Simulation summary

Formula  Symmetry  expt.  Theory  Result
Ni3Pd9B2  #164  -  r2SCAN  density 9.96 g/cm3; energy above the lowest-energy combination of other phases 160 meV atom⁻¹; atomization energy per atom 4.55 eV/atom; N(EF) 0.45 per eV per atom
Fe3CoGe4  #146  -  r2SCAN  density 8.47 g/cm3; energy above the lowest-energy combination of other phases 161 meV atom⁻¹; atomization energy per atom 4.20 eV/atom; N(EF) 0.38 per eV per atom
CaTiRhAgBi3  P4/nmm  -  r2SCAN  density 8.73 g/cm3; energy above the lowest-energy combination of other phases 151 meV atom⁻¹; atomization energy per atom 3.52 eV/atom; N(EF) 0.40 per eV per atom
SrSb2Te4  #166  -  r2SCAN  density 5.63 g/cm3; energy above the lowest-energy combination of other phases 61 meV atom⁻¹; atomization energy per atom 2.89 eV/atom
CoZn2In  #4  -  r2SCAN  density 7.82 g/cm3; energy above the lowest-energy combination of other phases 44 meV atom⁻¹; atomization energy per atom 2.53 eV/atom; N(EF) 0.35 per eV per atom
CaIrO3-type magnesium metasilicate  -  MgSiO3 (phase not stated): density = 3.16 g/cm³  r2SCAN  density 4.10 g/cm3; energy above the lowest-energy combination of other phases 246 meV atom⁻¹; atomization energy per atom 5.80 eV/atom
Ti4Cr2C5As  P63/mmc  -  r2SCAN  density 5.53 g/cm3; energy above the lowest-energy combination of other phases 12 meV atom⁻¹; atomization energy per atom 6.26 eV/atom; N(EF) 0.17 per eV per atom
Mn3C2N  #187  -  r2SCAN  density 6.79 g/cm3; energy above the lowest-energy combination of other phases 385 meV atom⁻¹; atomization energy per atom 4.84 eV/atom; N(EF) 0.20 per eV per atom